Formula & Symmetry & Case & Functional & Remark & Result \\
\hline
wurtzite AlN alloyed with Er at 16.7% of the cation sites & - & σ = 0, single SQS configuration, Al40Er8N48 & DFT-PBEsol & - & piezoelectrically stiffened longitudinal sound velocity along the c axis 8.03 km/s \\
clean Si(001)-2×1 with rebonded SB steps & - & reaction Si2H6(g) → Si2H5* + H* (dissociative adsorption) at two neighbouring rebonded atoms at a step's foot (bare Si and bare Si), 4.73 nm² cell & transition-state theory on r2SCAN+rVV10 & this method missed its lab check on barriers; the steps were kept buckled, though a level form with spins is lower in some methods & base-10 logarithm of the per-site rate (s⁻¹, per free site) of barrier crossing from the gas at 1 Torr and 600 °C 4.3; base-10 logarithm of the per-site rate (s⁻¹, per free site) of barrier crossing from the gas at 1 Torr and 800 °C 3.9; base-10 logarithm of the per-site rate (s⁻¹, per free site) of barrier crossing from the gas at 1 Torr and 1000 °C 3.6 \\
clean GaAs(001)-(2×4)β2 & - & reaction GaCl3(g) → GaCl2* + Cl* (dissociative adsorption; GaCl2 goes to the Ga atom and Cl to the As atom) at a threefold atom at the trench's edge and the dimer atom that it bears (bare Ga and bare As), lateral cell area of 2.55 nm² & HSE06-D3(BJ)//r2SCAN+rVV10 & r2SCAN+rVV10 missed its lab check on barriers; one fragment hasn't reached its own site; other bonds change too & reverse activation energy 0.09 eV \\
third transition state in the aqueous cleavage of the Si-N bond of Si(OSiH3)(NH2)2-NHSiH3 (a cluster model of silicon oxynitride) by HF & - & 3 further explicit waters, etchant at 1 mol/L, associative path; at this point: H transfer & B3LYP-D4/C-PCM & - & Si–N distance to the leaving group 1.896 Å; unsigned wavenumber of the imaginary mode 440 cm^-1 \\
a single Mo adatom on W(211) & - & - & r2SCAN+rVV10 & this method missed its lab check on metal adatoms; the program warned about an electronic state; the slab's magnetism may be an artefact & E_ads (vs. isolated atom, negative = bound) -5.563 eV \\
amorphous In-Zn oxide (In:Zn = 1:3) & - & Zn atom (neighbours O at 1.96, 1.96 and 2.08 Å; H at 1.67 Å; nearest metal Zn at 2.76 Å; 1.67 Å from the defect) at an O vacancy holding two H (charge +2; as one H on metal and a hydroxyl; the missing O was bonded to 1 In and 3 Zn; nearest metals Zn at 2.0 Å, Zn at 2.3 Å, Zn at 2.4 Å, In at 2.4 Å and Zn at 3.2 Å) & HSE06 on r2SCAN geometries & such values missed their lab check; a learned potential made the glass & ⁶⁷Zn quadrupolar coupling constant C_Q 17.4 MHz; quadrupolar asymmetry 0.09 \\
4H-SiC & P63mc & interstitial Si, net spin 1 μB at charge +3 and 0 μB at charge +2 & DD-r2SCAN & one charge is never the lowest (negative U); such values missed their lab check & FWHM at 0 K of the luminescence from electron capture by a centre of charge +3 0.40 eV; emission linewidth at 0 K for hole capture by the +2 charge state 0.43 eV \\
dissociation of gaseous YCl3(CO) into YCl3 and CO & - & - & PBE0-D3(BJ)//ωB97X-D3(BJ) & not checked against measurements & BDE at 0 K 0.62 eV \\